First-principles data

| Crystal | Space group | Functional | Result | experimental value |
|---|---|---|---|---|
| ThHf2Sb | Cmcm | DFT-r2SCAN | volumetric mass density 11.40 g/cm^3; cohesive energy 5.87 eV atom⁻¹; Fermi-level density of states 0.715 per eV per atom | - |
| Hf2Pb2S | P-3m1, No. 164 | DFT-r2SCAN | volumetric mass density 10.89 g/cm^3; energy above the convex hull of competing phases 171 meV/atom; cohesive energy 4.83 eV atom⁻¹; Fermi-level density of states 0.39 per eV per atom | - |
| SiNI | Pca21, No. 29 | r2SCAN+D4 | volumetric mass density 4.41 g/cm^3; energy above the convex hull of competing phases 95 meV/atom | - |
| AuAlI4 | I-4, No. 82 | r2SCAN+rVV10 | volumetric mass density 5.44 g/cm^3; energy above the convex hull of competing phases 28 meV/atom; cohesive energy 2.70 eV atom⁻¹ | - |
| Ba2IrI2 | P-3m1, No. 164 | vdW-DF-cx | volumetric mass density 5.78 g/cm^3; energy above the convex hull of competing phases 589 meV/atom; Fermi-level density of states 1.53 per eV per atom | - |
| GdIBr2 | C2/m, No. 12 | r2SCAN+rVV10 | volumetric mass density 4.82 g/cm^3; energy above the convex hull of competing phases 21 meV/atom; cohesive energy 4.10 eV atom⁻¹ | - |
| BaRe2P2 | I4/mmm, No. 139 | DFT-r2SCAN | volumetric mass density 9.28 g/cm^3; energy above the convex hull of competing phases 48 meV/atom; cohesive energy 5.41 eV atom⁻¹; Fermi-level density of states 0.62 per eV per atom | - |
| Pd3As | I-4, No. 82 | DFT-r2SCAN | volumetric mass density 10.69 g/cm^3; energy above the convex hull of competing phases -23 meV/atom; cohesive energy 4.16 eV atom⁻¹; Fermi-level density of states 0.38 per eV per atom | density = 10.88 g/cm³ (Fe3P type) |
| Li2ThSn | Fm-3m, No. 225 | DFT-PBE | volumetric mass density 7.30 g/cm^3; energy above the convex hull of competing phases 171 meV/atom; cohesive energy 3.39 eV atom⁻¹; Fermi-level density of states 0.48 per eV per atom | - |
| Pd2ZrSn | Fm-3m, No. 225 | DFT-r2SCAN | volumetric mass density 9.80 g/cm^3; cohesive energy 5.04 eV atom⁻¹; Fermi-level density of states 0.408 per eV per atom | - |
| wurtzite-stannite Cu2HgGeS4 | Pmn21, No. 31 | DFT-r2SCAN | volumetric mass density 5.51 g/cm^3; energy above the convex hull of competing phases 1 meV/atom; cohesive energy 3.37 eV atom⁻¹ | density = 5.5185 g/cm³ (high-temperature orthorhombic, calculated from X-ray cell) |
| YTe5 | Cmcm | r2SCAN+rVV10 | volumetric mass density 5.60 g/cm^3; energy above the convex hull of competing phases 102 meV/atom; cohesive energy 3.43 eV atom⁻¹; Fermi-level density of states 0.28 per eV per atom | - |